Simulation summary

[HSE06 on HSE06+D3(BJ) geometries] amorphous HfO₂ on single-layer WSe₂, O atom (bonded to 1 H at 0.99 Å and 3 Hf at 2.23 to 2.52 Å; bonded to the added H; 6.7 Å into the amorphous HfO2 from the interface) at interstitial H (charge +1; 6.7 Å into the amorphous HfO2 from the interface) in a stack (remark: one small model of the interface; includes a wider rearrangement of the stack): intrinsic-atomic-orbital (IAO) charge of O (ground state) = -0.80 e
[r²SCAN+rVV10] oxygen-deficient, aluminum-doped ZrO₂ in the polar Pca21 structure (compensating vacancies on 3.12% of O sites, dopants on 12.5% of cation sites and filling adjacent cation layers one by one along the c axis), zero stress, Zr₂₈Al₄O₆₂ supercell, lowest-energy unconstrained polarization switching path found for 32 formula units (remark: not checked against measurements; the polar phase is strongly distorted): switching barrier = 62.9 meV per formula unit
[rev-vdW-DF2] Mg in place of one Co atom 1.9 Å below the Co/Si-terminated CoSi2(110) surface, Mg relaxes off the site (remark: this method missed its lab check on pure metals; a host atom moved far off its site; metastable, as the impurity lies over 1 eV lower away from the site): substitution energy (Mg taken from solid Mg, Co returned to ferromagnetic solid Co) = 2.07 eV, segregation energy (from the like site 3.8 Å deep, negative if this site is favored) = -1.11 eV
[r²SCAN] a-In–Ga–Zn–O with cation ratio In:Ga:Zn = 10:1:1, In atom (bonded to 5 O; 3.87 Å from the defect) at interstitial H (charge -1; as H on metal; nearest metals Ga at 1.6 Å, In at 2.9 Å, In at 3.1 Å, Zn at 3.2 Å and In at 3.3 Å) (remark: such values missed their lab check, which had only other elements; a learned potential made the glass; the structure isn't a minimum in HSE06; usually not the lowest form at this charge): quadrupole coupling C_Q of ¹¹⁵In = 185 MHz, field-gradient asymmetry η = 0.76
[RPBE//rev-vdW-DF2] SiBrN(CH₃)₂* dissociating to N(CH₃)₂* + SiBr* on Mo/Si-terminated tetragonal MoSi₂ (110): activation barrier from the adsorbed reactant = 0.90 eV
[r²SCAN with a full core hole] amorphous phase of InGaZnO₄ (270 K/ps quench), O atom (neighbours In at 2.03 Å (which has 5 O), In at 2.04 Å (5 O), In at 2.36 Å (6 O); 3.99 Å from the defect) at an O vacancy (charge 0; the missing O was bonded to 1 In, 1 Ga and 2 Zn; nearest metals In at 1.6 Å, Zn at 1.8 Å, Ga at 2.3 Å, Zn at 2.8 Å and Ga at 3.4 Å), broadening width 1 eV, energies corrected to reproduce the experimental peak in ZnO (remark: such values missed their lab check; a learned potential made the glass): onset of the O K-edge absorption (where the cross-section reaches 0.25 Mb) = 530.89 eV, centroid of the O K-edge absorption (over 528 to 548 eV) = 538.39 eV, peak energy of the O K-edge absorption (1st of 3 peaks) = 532.5 eV, peak energy of the O K-edge absorption (2nd of 3 peaks) = 537.6 eV, peak energy of the O K-edge absorption (3rd of 3 peaks) = 544.0 eV
[r²SCAN-D4//ωB97X-D3(BJ)] encounter complex for gas-phase conversion of AlH(C₂H₅)(CH₃) and Zn(C₂H₅)₂ into AlH(C₂H₅)₂ and Zn(C₂H₅)(CH₃) by ligand exchange, S = 0 (remark: not checked against measurements): enthalpy at 298 K relative to the separated reactants = -100.9 kJ/mol
[r²SCAN on r²SCAN+rVV10 geometries] OH-terminated α-cristobalite SiO₂(101) bearing 4.9 single Si–OH groups per square nanometer, intact adsorbed InI3, at a coverage of 0.61/nm²: shift of the vacuum level by the adsorbate (relative to the adsorbate-free surface) = 0.28 eV
[r²SCAN+rVV10//rev-vdW-DF2] TaCl₂* + CH₃* formation from Ta(CH₃)Cl₂* on the (101̄1) plane of ε-TaN with a terminating N layer (remark: the same calculation in rev-vdW-DF2 missed its lab check): activation barrier from the adsorbed reactant = 0.81 eV
[DD-r²SCAN] anatase O₂Ti, iron at the titanium position, spin state with total moment 3 μB for defect charge +1 and 4 μB for defect charge 0 (remark: the same atoms are lower as another defect; the host also self-traps holes; such values missed their lab check): vertical emission energy if radiative (hole capture at charge 0) = 0.16 eV, vertical photoionization energy (hole release from charge +1) = 2.15 eV
[RPBE on r²SCAN geometries] Hf in P63/mmc, dissolved Sb (remark: the same calculation in r2SCAN missed its lab check on differences between solutes): equilibrium activation energy of diffusion by vacancies, from its most stable site = 2.92 eV
[r²SCAN+rVV10] shorted metal-ferroelectric-metal structure of Pca2_1 Hf₀.₅Zr₀.₅O₂(001) with O-terminated IrO₂(100) as top and bottom electrodes, 6 cation planes thick, ordered alloy, rutile IrO2 strained to fit the film, abrupt single-domain model, polarization counted from cubic fluorite (remark: not checked against measurements): lower principal strain of the electrode to fit the film (positive if tensile) = -4.7 %, higher principal strain of the electrode to fit the film (positive if tensile) = -2.9 %
[GGA-PBEsol] w-ZnO with 8.33% Sc and 4.17% compensating vacancies on the cation sublattice, zero stress, single Zn₄₂Sc₄O₄₈ SQS, lowest-energy unconstrained switching path found, 48 f.u. reversed (remark: not checked against measurements): switching barrier = 38.0 meV per formula unit
[PBEsol + Landauer transport] fcc Ir Σ9 (114)[11̄0] symmetrical tilt grain boundary containing C, interstitial solute, areal density 3.19 nm⁻² (remark: the same calculation in r2SCAN missed its lab check on pure metals' clean boundaries; a lower structure may exist; may not be converged): specific resistance added to the clean boundary's = 0.075 fΩ m², specific resistance = 0.618 fΩ m², mean electron reflection probability = 56.1 %, Landauer conductance per area = 0.9070 ×10¹⁵ S/m²
[rev-vdW-DF2] clean wz-ZnO(101̄0) surface, ordered monolayer of the sulfonic acid C18H38O3S (R-SO3H → RSO3* + H*, R = octadecyl, H* on a surface anion), 2-molecule cell, 2.39 molecules/nm² (remark: not checked against measurements): reaction energy per molecule (from the uncoated surface and the gas, negative if favourable) = -4.08 eV, reaction energy per area (from the uncoated surface and the gas, negative if favourable) = -9.7 eV/nm²
[rev-vdW-DF2//r²SCAN+rVV10] surface-fluorinated monoclinic HfO₂(1̄11) (F coverage: 18.3 atoms/nm²), reaction Hf* + 4 F* + 2 CH3SH(g) → Hf vacancy + HfF2(SCH3)2(g) + 2 HF(g) at a top Hf atom (originally bonded to 6 F; already out on the surface, 6.3 Å from its lattice site), rebuilt surface structure, A_cell = 1.31 nm² (remark: r2SCAN+rVV10 missed its lab check on which materials etch; the surface has many rebuilt forms, and lower ones may exist; the surface is metastable, as it has a lower form): overall reaction energy per atom removed = 3.86 eV